{"formula": "Cu(P(CH3)3)(acac) adsorbed on Al-terminated θ-CuAl2(001) precovered with 10.9 Al per nm²", "case": "1.83 nm² cell, acac: acetylacetonate", "xc": "optB88-vdW//rev-vdW-DF2", "remark": "the same calculation in rev-vdW-DF2 missed its lab check on clean surfaces; the surface itself rearranges; an adsorbed state may be short-lived; it may split as it lands", "adsorbate binding energy (negative = attractive) [eV]": -3.22}
{"formula": "third transition state in the aqueous cleavage of the Sn-O bond of Sn(CH3)(OH)2-OSn(OH)2CH3 (a cluster model of a tin-oxo resist) by oxalic acid", "case": "3 further explicit waters, etchant at 1 mol/L, a path on which the metal first binds the new group; at this point: Sn-O breaks", "xc": "ωB97M-V/SMD//B3LYP-D4", "WBI of the Sn–O bond to the leaving group": 0.10, "IAO atomic charge at the Sn centre [e]": 1.86, "intrinsic atomic orbital (IAO) charge of the departing oxygen [e]": -0.89}
{"formula": "hydrogen-terminated germanium (111) with one Ge-H bond per top-layer atom", "case": "etch step (*Ge)GeH2Cl → *GeCl + GeH2(g) (GeH2 leaving), simulation box with 1.25 nm² in-plane area", "xc": "RPBE//r²SCAN+rVV10", "remark": "r2SCAN+rVV10 missed its lab check on barriers; the products lie above the transition state; the saddle covers only part of the step", "activation energy [eV]": 1.60, "overall reaction barrier, taken as the greatest climb from any state to a later one on the energy profile including desorption [eV]": 1.64}
{"formula": "SiH2CH3 adsorbate on the Si termination of NbSi2(10-12) with an existing CH3 adlayer (7.8 CH3 nm⁻²)", "case": "slab area 1.53 × 10⁻¹⁴ cm² per cell", "xc": "r²SCAN+rVV10//rev-vdW-DF2", "remark": "the same calculation in rev-vdW-DF2 missed its lab check on clean surfaces; the surface itself rearranges; the layer rearranges into a higher form than its reference, and a lower one may exist; an adsorbed state may be short-lived; may include a further rebuilding of the surface", "formation energy w.r.t. CH4(g) + SiH4(g) + H2(g) [eV]": 0.40, "adsorption energy relative to that on the clean surface (positive = destabilized) [eV]": 1.29}
{"formula": "diamond cubic Si", "sg": "Fd-3m", "case": "complex of selenium at a substitutional site and arsenic at a substitutional site, charge 0, spin 1/2, about C3v symmetry, nucleus: As with 3 Si at 2.38 Å, part of the defect, 4.05 Å from the atom with the most spin", "xc": "DD-PBE0 on HSE06 geometries", "remark": "probably depends on the cell's size", "eQV_zz/h at the ⁷⁵As nucleus [MHz]": -90.9, "Voronoi spin population of the atom [electrons]": 0.007}
{"formula": "Si0.5Ge0.5(100)-(2×1) with one H on each dimer atom, then H replaced by Cl at 4.9 per nm²", "case": "recoil ejection of GeCl from the surface, kick along the outward normal to the group GeCl as a whole, which has 2 Ge-Si and 1 Ge-Ge bonds to the surface and whose Ge lies 2.10 Å below the highest atom, 1.22 nm² cell at 0 K, one trajectory after a recoil of 7.221 eV", "xc": "r²SCAN molecular dynamics", "instantaneous restoring force experienced by the GeCl moiety at time 16.19 fs [eV/Å]": 3.11, "instantaneous restoring force experienced by the GeCl moiety at time 31.59 fs [eV/Å]": 4.00, "instantaneous restoring force experienced by the GeCl moiety at time 51.39 fs [eV/Å]": 2.37, "instantaneous restoring force experienced by the GeCl moiety at time 75.59 fs [eV/Å]": 1.28, "instantaneous restoring force experienced by the GeCl moiety at time 104.19 fs [eV/Å]": 1.06, "instantaneous restoring force experienced by the GeCl moiety at time 139.39 fs [eV/Å]": 0.97}
{"formula": "monoclinic Ga2O3", "case": "complex of tin on the gallium site and iron on the gallium site, charge +1, spin 5/2, on the Ga site with 6 O at a mean 2.00 Å and the Ga site with 6 O at a mean 2.00 Å, about C1 symmetry, nucleus: O with 2 Ga at 1.84 to 1.95 Å and 1 Fe at 1.93 Å, 1.93 Å from the atom with the most spin", "xc": "DD-PBE0 on HSE06 geometries", "¹⁷O isotropic hyperfine coupling constant [MHz]": -13.5, "electron–nuclear dipolar coupling constant T for ¹⁷O (A∥ = A_iso + 2T) [MHz]": -2.61, "¹⁷O quadrupolar coupling constant CQ [MHz]": 4.22, "Voronoi spin population of the atom [electrons]": 0.152}
{"formula": "the reaction AlH(CH3)2* → Al(CH3)2* + H* on Al/Ni-terminated NiAl(110) precovered with 3.0 (EtCp) per nm²", "case": "1.64 nm² cell", "xc": "harmonic transition-state theory on optB88-vdW//rev-vdW-DF2", "remark": "the same calculation in rev-vdW-DF2 missed its lab check on clean surfaces' barriers; the layer rearranges into a higher form than its reference, and a lower one may exist", "log10(kf/s⁻¹) at 200 °C": 11.6, "log10(kf/s⁻¹) at 300 °C": 11.9, "log10(kf/s⁻¹) at 400 °C": 12.2, "lg(k_rev/s⁻¹) at 300 °C, site-normalised, unit coverages": 13.0}